Simulation summary

Al₅P₃Sb₂ [I4̄m2]; r²SCAN+D4 (remark: doubtful); direction-averaged hole mass mh (harmonic mean) 0.319 mₑ
Cu₂CdGeSTe₃ [Cm]; r²SCAN (remark: doubtful: the gap is so narrow that the bands may be inverted); direction-averaged hole mass mh (harmonic mean) 0.155 mₑ
AgLaTe₂ [R3̄m]; rev-vdW-DF2; direction-averaged hole mass mh (harmonic mean) 0.493 mₑ
Na₂SiTeO₆ [R3]; GGA-PBEsol (remark: doubtful); direction-averaged hole mass mh (harmonic mean) 5.386 mₑ
Ca₂SrSn₂O₇ [I4/mmm]; GGA-PBEsol; direction-averaged hole mass mh (harmonic mean) 1.171 mₑ
KTlPb₂Br₆ [R3]; rev-vdW-DF2; direction-averaged hole mass mh (harmonic mean) 0.600 mₑ; arithmetic mean of the Voigt and Reuss shear moduli 3.35 GPa; VRH Young's modulus 9.44 GPa; elastic modulus C11 29.01 GPa; elastic modulus C12 21.19 GPa
Bi₃AsO₄F₄ [P1]; DFT-LDA (remark: doubtful); direction-averaged hole mass mh (harmonic mean) 0.909 mₑ
Mg₃CdZn₄Se₈ [P3m1]; r²SCAN; direction-averaged hole mass mh (harmonic mean) 0.496 mₑ